PBE predicts that a (100) slab of HfTiO4 in Pmma (5.8 Å film) has a CBM depth below vacuum of 4.02 eV. LDA gives L12 FePd3 a mean density of states in a window of roughly ±0.4 eV centred on E_F of 1.098 states/eV per atom, a spin polarization ratio near the Fermi energy of -44.23 % and a highest spin magnetic moment among all atomic sites of 3.247 μB. In the lab, it shows an ordered moment of 3.1 μB (Cu3Au type, for Fe, atomically ordered, neutron diffraction). PBE predicts that CoPtCu in P3m1 has a net magnetization of 0.67 Bohr magnetons per atom. LDA predicts that Pb substituting for Ga (site 3 of 3) in Mg2ScGa3O8 in Cm (1 in 6) (remark: doubtful) has a total spin magnetic moment of the cell of 0.015 μB and a highest spin magnetic moment among all atomic sites of 0.006 μB. r²SCAN predicts that neutral Ca on the Sr site (Ca(Sr)) in Sr2CaO3 in P-3m1 (under -2.4% of biaxial strain in the (0001) plane ({111} on the underlying cubic axes), 24-atom cell, from the pure elements) (remark: doubtful: it includes the strain energy of another functional's geometry) has a defect formation energy of -0.38 eV. PBE gives WZr3Se8 in Pmm2 a calculated band gap E_g of 0.00 eV. r²SCAN predicts that the (010) surface of CdZnTe2 in Cm (6.6 Å film) has an ionisation energy of 5.47 eV. PBEsol predicts that Pb substituting for In (site 5 of 5) in Ni6CuIn5 in Pmm2 (20% Pb) has a length of lattice vector a of 4.258 angstrom, a b-axis lattice constant of 5.165 angstrom, a unit cell dimension c of 8.914 angstrom, a mean dopant-site bond length (CN = 6) of 2.589 angstrom and a volumetric strain based on volume per atom of 1.327 %. SevenNet-l3i5+D3(BJ) (machine-learned potential) predicts that In5GaSb6 in Cm has a K_0 of 40 GPa. HSE06 gives sphalerite (ZnS) a calculated E_g^dir of 3.494 eV. Experiment gives ZnS (F-43m) a band gap of 3.6 eV (β, 0 K). MACE-MPA-0 (machine-learned potential) gives BaScGeSi in Amm2 (remark: without LO-TO splitting) a highest phonon wavenumber at q = 0 (without LO–TO splitting) of 246 cm-1. r²SCAN gives the (11-20) surface of HgSiN2 in P3m1 (6.3 Å film) (remark: doubtful: the cells may differ in a second way, such as a distortion that only some of them made, so their differences needn't come from the stated change) a CBM depth below vacuum of 3.68 eV. PBE predicts that Zn substituting for Al (site 1 of 2) in InAl5N6 in P31m (1 in 15) has a calculated largest spacing between adjacent energy levels near the Fermi level of 2.550 eV and a calculated energy of the lowest unoccupied state relative to the highest occupied state of 0.000 eV. WC gives a (100) slab of TaNb3S8 in Cmmm (8.5 Å film) an E_vac − E_F of 5.21 eV. PET-OMat-S (machine-learned potential) gives a neutral P vacancy (V(P)) in CuAu-ordered Ga2PAs (32-atom cell, from the pure elements) a defect formation energy of 3.14 eV. PBE predicts that In2GaAlP3As in Cm has an alloy formation enthalpy from the R3m parent compounds Ga3AlP3As and In3AlP3As of 21.25 meV per atom.